| Formula | Symmetry | Case | Functional | Remark | Result |
|---|---|---|---|---|---|
| hydroxylated α-Al2O3(0001), with 15.3 bridging OH per nm² | - | band of the antisymmetric C-H stretch of CH2 bonded to two C (mixed with the symmetric C-H stretch of CH3 bonded to C; one mode per cell) at the reacting site after the step O-H* + Ru(EtCp)2 → O-Ru(EtCp)* + EtCpH, 1.4 nm² cell | rev-vdW-DF2 | not checked against measurements; the product may have lower forms | IR intensity per cell with the field normal to the surface 19 km/mol |
| a free-standing (-111) film of 6 cation layers cut from monoclinic (P21/c) ZrO2 | - | bare, doped with 1 Ba for Zr and 1 O vacancy per 44 Å² cell, dopants in the middle layers | one-shot HSE06 on r²SCAN+rVV10 orbitals and geometries | not checked against measurements; the k-mesh can miss a band edge | ionization energy of the surface with the higher vacuum level 7.62 eV; lower of the two faces' vacuum levels minus the valence band edge energy 7.37 eV; depth of the conduction band minimum below the higher of the two surface vacuum levels 2.74 eV; lower-vacuum-level-side electron affinity 2.49 eV; calculated VBM–CBM gap (counting any surface states) 4.88 eV |
| cassiterite (SnO2) | - | V_{O}–Zn_{Sn} complex, charge +1, spin 1/2, about Cs symmetry, nucleus: Sn with 6 O at 2.02 to 2.15 Å, 2.15 Å from the atom with the most spin | r²SCAN on HSE06 geometries | - | atomic spin population (Voronoi partitioning) -0.007 electrons |
| ordered Hf0.5Zr0.5O2 | Pc, no. 7 | N_{O}–Al_{Hf} complex, polar orthorhombic phase, Hf and Zr in alternate (001) planes, charge +3, spin 1/2, on the O site with 2 Hf and 1 Zr at a mean 2.11 Å, about C1 symmetry, nucleus: Hf with 7 O at 2.08 to 2.28 Å, 3.03 Å from the atom with the most spin | r²SCAN on HSE06 geometries | the isotropic part lacks core polarization | A_iso(¹⁷⁷Hf) 4.37 MHz; ¹⁷⁷Hf anisotropic hyperfine parameter b (A∥ = a + 2b) 0.72 MHz |
| the reaction Ni(CH2CHCH2)(Cp)* → Ni(CH2CHCH)(Cp)* + H* on Al/Ni-terminated NiAl(110) precovered with 3.0 (Cp) per nm² | - | 1.64 nm² cell | harmonic transition-state theory on optB88-vdW//rev-vdW-DF2 | the same calculation in rev-vdW-DF2 missed its lab check on clean surfaces' barriers; the barrier may be too high, as the path starts above the reactants' lowest state; may be too fast, as any rise to the separated fragments isn't counted | log10 kf(200 °C) in s⁻¹ -3.7; log10 kf(300 °C) in s⁻¹ -0.9; log10 kf(400 °C) in s⁻¹ 1.0; log10 of the reactive sticking coefficient at 300 °C, neglecting site blocking by the layer -12.3 |
| non-crystalline In-Ga oxide of metal composition In:Ga = 2:1 | - | O atom (neighbours Ga at 1.93 Å (which has 5 O), In at 2.12 Å (6 O), In at 2.23 Å (6 O), In at 2.26 Å (6 O)), defect-free quenched configuration #3, spectral broadening 1 eV, measured ZnO peak used as the energy calibration standard | LAK with a full core hole on r²SCAN geometries | not checked against measurements; a learned potential made the glass | cross section at the 1st of 3 maxima in the O K-edge NEXAFS spectrum 0.87 Mb; cross section at the 2nd of 3 maxima in the O K-edge NEXAFS 0.94 Mb; σ_peak (O K-edge XAS, peak 3 of 3) 1.02 Mb |
| 3C-SiC | F-43m | B on Si's site next to a vacancy of Si, 3C polytype, charge -1, spin 1, about Cs symmetry, nucleus: B with 4 C at 1.66 to 1.79 Å, part of the defect, 4.96 Å from the atom with the most spin | HSE06 | the ground state is unsure; may be spin-contaminated; in a test radical the isotropic part was over 25% off the all-electron value | A(¹¹B) principal value (smallest in magnitude) 5.92 MHz; principal ¹¹B hyperfine coupling constant with the second-largest absolute value 7.54 MHz; largest-magnitude principal value of A(¹¹B) 8.20 MHz; core spin-polarisation contribution to the ¹¹B Fermi contact term -0.84 MHz |
| orthorhombic Ni2Si | Pnma, no. 62 | Li diffusion by exchange with a vacancy, substitutional on the Ni site, paired with a Ni vacancy, b < a < c setting | PBEsol on r²SCAN geometries | the same calculation in r2SCAN missed its lab check | Ea for diffusion at constant cv 1.31 eV |
| aqueous oxidation of the Si-P bond of SiH2(OH)-PH2 (a cluster model of phosphorus-doped silicon) by H2O2 | - | 3 further explicit waters, etchant at 1 mol/L, a second alternative to the lowest path found, multistep oxidation | ωB97M-V/SMD//B3LYP-D4 | this method missed its lab check; probably too high, as this functional overestimates saddles with a long O-O bond | Gibbs free energy of activation ΔG‡ at 25 °C for the greatest climb from the reactants or any previously reached minimum 126.7 kJ/mol |
| bare θ-TaN(0001), Ta termination | - | ordered monolayer of the amine C6H7N (R-NH2 → RNH2*, R = phenyl), coverage 3.84 molecules nm⁻², 2 per surface cell | rev-vdW-DF2 | not checked against measurements | φ (uncoated substrate) 5.28 eV |
| amorphous In-Ga-Zn oxide (In:Ga:Zn = 1:2:1) | - | In atom (bonded to 4 O; 2.56 Å from the defect) at interstitial H (charge +1; as a hydroxyl; nearest metals Ga at 2.4 Å, Ga at 2.5 Å, In at 2.6 Å, Ga at 2.7 Å and In at 3.0 Å) | HSE06 on r²SCAN geometries | such values missed their lab check, which had only other elements; a learned potential made the glass | C_Q(¹¹⁵In) -301 MHz |
| hexagonal Ru | P6_3/mmc, no. 194 | pair of substitutional copper (replacing ruthenium) and interstitial boron atoms, 96-site supercell, pair separation 4.49 Å, 1 common host neighbor, B coordinated by 6 Ru | r2SCAN | not checked against measurements | binding energy Eb (positive values indicate an attractive interaction) 0.052 eV |